First-principles data

We ran r²SCAN ΔSCF on r²SCAN+rVV10 geometries on a surface C atom (bonded to 3 H, and to C of the adsorbate; 1.6 Å below the adsorbate-free surface's top heavy atom) beside reacted 3-hexyne (turned into C7H13 (with CH3 from the slab, on Si)) on TMS-silylated amorphous SiO$_2$ with 2.1 O-SiMe3 and 2.1 OH per nm² (adsorbed at a surface density of 0.69 × 10¹⁴ per cm²) (remark: its lab check passed, but had no case like this; one small patch, and a learned potential made the glass; the surface is metastable, as it has a lower form; other products may be lower) and found that its C 1s BE (vs. E$_{vac}$ of the adsorbate-free surface, one-point calibration to experiment) is 289.34 eV.
When a C atom (in C4HF6; bonded to 2 C and F) of reacted hexafluorobutadiene (turned into C4HF6 (with H from the slab, on Hf and O)) on hydroxylated m-HfO$_2$(001) slab with 7.6 bridge-bonded OH per nm² of surface (adsorbed at a surface density of 0.95 × 10¹⁴ per cm²) is calculated with PBEsol ΔSCF on r²SCAN+rVV10 geometries (remark: its lab check passed, but had no case like this; other products may be lower), the C 1s BE (vs. E$_{vac}$ of the adsorbate-free surface, one-point calibration to experiment) is 293.08 eV.
We ran HSE06 ΔSCF on r²SCAN+rVV10 geometries on a C atom (bonded to 3 H and O) of intact adsorbed MeOH on α-Al$_2$O$_3$(0001) after hydroxylation, with 5.1 OH/nm² in terminal and 5.1 OH/nm² in bridging positions (adsorbed at a surface density of 0.73 × 10¹⁴ per cm²) (remark: a bond of the surface opens) and found that its C 1s BE (vs. E$_{vac}$ of the adsorbate-free surface, one-point calibration to experiment) is 293.12 eV.